Simulation summary

Compound  Symmetry  Case  Functional  Remark  Maximum zone-center phonon frequency (no LO-TO splitting) [cm⁻¹]
Y2SiSe  R-3m  -  DFT-PBEsol  without LO-TO splitting  313
ZrTi₄N₅  I4/mmm  -  SevenNet-0 (machine-learned potential)  without LO-TO splitting  573
InF₃  R-3c  -  DFT-PBEsol  without LO-TO splitting  585
Ba₂Cu₄Sn₃Bi  P-4m2  -  DFT-PBEsol  without LO-TO splitting  170
C₁₈H₁₀F₃NO₆S₄  P-1  under 3 GPa pressure  rVV10  without LO-TO splitting  3167
ZnInAsS  R3m  -  PET-MAD-S 1.6 (machine-learned potential)  without LO-TO splitting  280
Y₂Sc₂Ge₂N  I4/mmm  -  PET-OMAD-S (machine-learned potential)  without LO-TO splitting  527
PbCdSnS₃  P3m1  -  PET-OMAD-S (machine-learned potential)  without LO-TO splitting  258
In₈AsPS₄  Amm2  -  MACE-MPA-0 (machine-learned potential)  without LO-TO splitting  269
CaNi₂GeSi  P4/nmm  -  DFT-PBEsol  without LO-TO splitting  346
IrAg  Pm-3m  -  DFT-HSE06  without LO-TO splitting  209
Mn₆O  P-31m  -  PET-OMat-S (machine-learned potential)  doubtful: it relaxed to a cell whose proportions differ from the given one's by over 8%; without LO-TO splitting  302
CsK₄LiBi₂  P3m1  -  MACE-MPA-0 (machine-learned potential)  without LO-TO splitting  277
TiPtAg2  P21/m  -  EAM (force field)  without LO-TO splitting  232
NiMgAs  F-43m  -  PET-OMat-S (machine-learned potential)  without LO-TO splitting  283
MgHfO3  P4mm  -  SevenNet-0 (machine-learned potential)  without LO-TO splitting  629